First-principles data

Calculations on interstitial F at the basal ⟨a⟩ edge dislocation in Ru (P63/mmc) (Burgers vector 1/3⟨11-20⟩, line along ⟨1-100⟩, glide plane (0001), one defect per 9.3 Å of line) with DFT (PBEsol) yield a F nearest-neighbour distance in bulk of 1.92 Å and a q_Löwdin(F), bulk of -0.33 e.
With r2SCAN meta-GGA, we obtain for F_i at the 30° Shockley partial in Si (silicon) (Fd-3m) (Burgers vector 1/6⟨112⟩, line along ⟨110⟩, glide plane (111), core structure: glide set, with its core atoms paired along the line, one defect per 15.4 Å of line) a distance between F and its closest neighboring atom at the core, charge -1 of 1.75 Å, a net atomic charge of F at the dislocation core from Löwdin population analysis, charge state -1 of -0.54 e, a distance from the dislocation core center to the most stable site, q = -1 of 0.4 Å and a ΔV/V (Voronoi) of its most favorable site in the clean core (q = -1) of 4.5 %.